DFT results

Within DD-RSH-CAM, a Sc-for-Al substitution (ScAl) in ordered AlSb0.5As0.5 (#115) (alloy with an ordered atomic arrangement) is found to have an only stable charge state q of 0.00 e.
Within r2SCAN-D4//ωB97X-D3(BJ), the reactant complex of the gas-phase oxidative addition Cu(hfac) + SiH2Cl2 → CuH(SiHCl2)(hfac) (singlet; hfac: hexafluoroacetylacetonate) (remark: not checked against measurements) is found to have a ΔH_298 with respect to the isolated reactants of -84.5 kJ mol⁻¹.
the aqueous cleavage of the Si-C bond of Si(OH)3-CH2SiH3 (a cluster model of SiC or SiCO) by water (6 further explicit waters, in pure water, associative path) was studied in r2SCAN-D4/SMD//B3LYP-D4 (remark: this method missed its lab check), where its Gibbs free energy barrier at 25 °C (largest rise from the reactants or any preceding minimum) equals 158.5 kJ mol⁻¹ and its log₁₀(k_TST/s⁻¹) per bond (pure H₂O, 25 °C) equals -15.0.
The Cl-As pair (ClC–AsSi) in 4H-SiC (#186) (4H polytype, charge -1, spin 1/2, on the hexagonal site of C and the hexagonal site of Si, about C1 symmetry, nucleus: Si with 3 C at 1.83 to 1.84 Å and 1 Cl at 2.40 Å, with the most spin) was studied in hybrid DFT (HSE06), where its Voronoi spin population of the atom equals 0.289 electrons, its integrated s spin density inside the atomic PAW sphere equals 0.012 electrons, its PAW-sphere p spin population of the atom equals 0.113 electrons and its integrated d spin density inside the atomic PAW sphere equals 0.018 electrons.
An In atom (bonded to 4 O and 1 H; to 5 O without the defect; 1.75 Å from the defect) at interstitial H (charge -1; as H on metal; nearest metals Zn at 1.7 Å, In at 1.8 Å, In at 2.8 Å, In at 2.8 Å and Ga at 3.4 Å) in a-InGaZnO (In:Ga:Zn = 3:1:2) was studied in DFT (r2SCAN) (remark: such values missed their lab check, which had only other elements; a learned potential made the glass; usually not the lowest form at this charge), where its ¹¹⁵In quadrupolar coupling constant C_Q equals -290 MHz and its quadrupolar asymmetry equals 0.81.
Within HSE06 on r2SCAN+rVV10 geometries, antipolar orthorhombic (Pbca) HfO2 with Ti on 6.25% of the cation sites (clamped to the polar phase's (001) plane at +1% biaxial strain, in its own lowest orientation, one quasi-random Hf30Ti2O64 cell) (remark: not checked against measurements) is found to have a ΔE relative to the polar Pca2_1 film of -5.6 meV per formula unit.
The reaction Al* + 3 F* + Al(CH3)3(g) → Al vacancy + AlF2(CH3)(g) + AlF(CH3)2(g) at a top Al atom (originally bonded to 6 F) on α-AlF3(01-12) at its sixfold site (1.92 nm² cell) was studied in ωB97M-V//r2SCAN+rVV10 (remark: r2SCAN+rVV10 missed its lab check on which materials etch), where its ΔE_rxn per atom removed (overall reaction) equals 5.10 eV.
Within optB88-vdW//rev-vdW-DF2, the elementary step SiH3CH3* → CH3* + SiH3* on the Si-terminated tetragonal MoSi2(112) slab bearing 2.4 (CH3)3CN species per nm² (1.65 nm² of surface per periodic cell) (remark: the same calculation in rev-vdW-DF2 missed its lab check on clean surfaces' barriers; a structure isn't fully relaxed; the barrier may be too low, as DFT didn't follow the whole path) is found to have an activation barrier relative to the adsorbed reactant of 1.88 eV, a reverse Ea relative to isolated adsorbed products of 2.30 eV and an Ea,app (from the gas-phase reactant) of 1.47 eV.